PBEsol on HSE06 geometries run on monoclinic ZrO2 [P21/c], Sr on Zr's site next to a vacancy of O, charge +1, spin 1/2, on the O site with 3 Zr at a mean 2.09 Å, about C1 symmetry, nucleus: O with 3 Zr at 2.04 to 2.11 Å, 2.7 Å from the atom with the most spin (remark: this charge is never the stable one) finished: isotropic hyperfine parameter a for ¹⁷O = -3.03 MHz, ¹⁷O anisotropic hfi parameter (A∥ − a)/2 = -5.47 MHz, CQ(¹⁷O) = -0.64 MHz, net unpaired spin inside the atomic Voronoi polyhedron = 0.033 electrons
DD-PBE0 on HSE06 geometries run on hexagonal La2O3 [P-3m1], Zn on La's site, charge 0, spin 1/2, about Cs symmetry, nucleus: O with 4 La at 2.38 to 2.46 Å, 2.97 Å from the atom with the most spin, mean of 2 alike (remark: a lower, rearranged state exists) finished: isotropic hyperfine parameter a for ¹⁷O = -2.26 MHz, ¹⁷O anisotropic hfi parameter (A∥ − a)/2 = -3.87 MHz, CQ(¹⁷O) = -0.69 MHz, net unpaired spin inside the atomic Voronoi polyhedron = 0.020 electrons
r2SCAN on HSE06 geometries run on alpha-Al2O3 [R-3c], Zn on Al's site next to interstitial Cu, charge +1, spin 1/2, about C1 symmetry, nucleus: O with 3 Al at 1.85 to 2.03 Å, 1 Cu at 1.96 Å and 1 Zn at 2.13 Å, 1.96 Å from the atom with the most spin (remark: in a test radical the isotropic part was over 25% off the all-electron value) finished: isotropic hyperfine parameter a for ¹⁷O = -36.2 MHz, ¹⁷O anisotropic hfi parameter (A∥ − a)/2 = -16.4 MHz
PBEsol on HSE06 geometries run on ferroelectric orthorhombic HfO2, point defect Ta_Hf, charge -1, spin 1, about C1 symmetry, nucleus: O with 3 Hf at 2.14 to 2.20 Å and 1 Ta at 2.17 Å, 2.17 Å from the atom with the most spin (remark: the electron may be partly the host's own) finished: isotropic hyperfine parameter a for ¹⁷O = 1.69 MHz, ¹⁷O anisotropic hfi parameter (A∥ − a)/2 = 1.29 MHz, CQ(¹⁷O) = -0.95 MHz, net unpaired spin inside the atomic Voronoi polyhedron = 0.060 electrons
r2SCAN on HSE06 geometries run on C [Fd-3m], O_C-O_C complex, charge +1, spin 1/2, about Cs symmetry, nucleus: O with 3 C at 1.50 to 1.53 Å, part of the defect, 2.99 Å from the atom with the most spin (remark: in a test radical the isotropic part was over 25% off the all-electron value) finished: isotropic hyperfine parameter a for ¹⁷O = -20.3 MHz, ¹⁷O anisotropic hfi parameter (A∥ − a)/2 = -0.46 MHz
PBEsol on HSE06 geometries run on bixbyite In2O3 [Ia-3], N on O's site next to N on O's site, charge +2, spin 1, about C2 symmetry, nucleus: O with 4 In at 2.10 to 2.28 Å, 3.25 Å from the atom with the most spin, mean of 2 alike finished: isotropic hyperfine parameter a for ¹⁷O = -5.83 MHz, ¹⁷O anisotropic hfi parameter (A∥ − a)/2 = -1.41 MHz, CQ(¹⁷O) = -1.51 MHz, net unpaired spin inside the atomic Voronoi polyhedron = 0.018 electrons
DD-PBE0 on HSE06 geometries run on tetragonal rutile SnO2, Ta_Sn-Zn_Sn complex, charge 0, spin 1/2, about Cs symmetry, nucleus: O with 2 Sn at 2.14 to 2.17 Å and 1 Zn at 2.27 Å, with the most spin finished: isotropic hyperfine parameter a for ¹⁷O = -50.8 MHz, ¹⁷O anisotropic hfi parameter (A∥ − a)/2 = -133 MHz, CQ(¹⁷O) = -14.0 MHz, net unpaired spin inside the atomic Voronoi polyhedron = 0.919 electrons
DD-PBE0 on HSE06 geometries run on ordered Hf0.5Zr0.5O2 [Pc], Mg_Hf-Ta_Hf complex, polar orthorhombic phase, Hf and Zr in alternate (001) planes, charge -2, spin 1/2, about C1 symmetry, nucleus: O with 1 Ta at 2.12 Å, 2 Zr at 2.15 to 2.23 Å and 1 Hf at 2.25 Å, 2.12 Å from the atom with the most spin finished: isotropic hyperfine parameter a for ¹⁷O = 1.13 MHz, ¹⁷O anisotropic hfi parameter (A∥ − a)/2 = -3.46 MHz, CQ(¹⁷O) = 0.87 MHz, net unpaired spin inside the atomic Voronoi polyhedron = 0.040 electrons